{"formula": "Na2PbTeO6", "sg": "Pnn2", "xc": "r2SCAN shifted to the HSE06 gap", "theoretical energy difference ΔE (absorption onset minus band gap) [eV]": 0.68, "photon energy hν at the 10 per micron onset of direct absorption [eV]": 3.80, "absorption coefficient at 589 nm from direct transitions [per μm]": 0.00, "ideal solar cell efficiency for a 0.5 μm thick absorber with direct absorption only [%]": 2.7}
{"formula": "LaAg5F8", "sg": "I-4m2", "xc": "r2SCAN+SOC", "spin splitting ΔE_VB [meV]": 10, "conduction-electron spin splitting [meV]": 0.00}
{"formula": "AgAu5Zn4", "sg": "P4/mmm", "xc": "r2SCAN", "interband imaginary permittivity ε″ at 0.5 eV": 67, "interband imaginary permittivity ε″ at 0.75 eV": 39, "interband imaginary permittivity ε″ at 1 eV": 22, "interband imaginary permittivity ε″ at 1.25 eV": 15, "interband imaginary permittivity ε″ at 1.5 eV": 7.4, "interband imaginary permittivity ε″ at 2 eV": 6.8}
{"formula": "Ba3PbTa2O9", "sg": "P-3m1", "xc": "r2SCAN", "splitting of the top two valence bands [eV]": 1.18}
{"formula": "C13H9NO6", "sg": "P-1", "xc": "r2SCAN+rVV10", "first-neighbor distance r(H–O) [Å]": 1.03, "first-neighbor distance r(C–H) [Å]": 1.08, "first-neighbor distance r(C–O) [Å]": 1.20, "first-neighbor distance r(O–N) [Å]": 1.23, "smallest carbon–carbon separation d_min [Å]": 1.37}
{"formula": "PdAgAuBi", "sg": "F-43m", "xc": "r2SCAN", "Bi 6s PDOS per atom integrated over occupied states": 1.9, "E_F-referenced center of mass of the occupied Bi 6s partial DOS [eV]": -11.16, "Bi 6p PDOS per atom integrated over occupied states": 3.3, "E_F-referenced center of mass of the occupied Bi 6p partial DOS [eV]": -4.10}
{"formula": "Ba4Pt3Cu", "sg": "Pmm2", "xc": "r2SCAN", "bulk elastic modulus [GPa]": 38}
{"formula": "MgPd5As", "sg": "P4/mmm", "xc": "r2SCAN", "Pd 4d PDOS per atom integrated over occupied states": 9.3, "E_F-referenced center of mass of the occupied Pd 4d partial DOS [eV]": -2.68, "As 4s PDOS per atom integrated over occupied states": 1.6, "E_F-referenced center of mass of the occupied As 4s partial DOS [eV]": -12.09, "As 4p PDOS per atom integrated over occupied states": 3.4, "E_F-referenced center of mass of the occupied As 4p partial DOS [eV]": -4.73}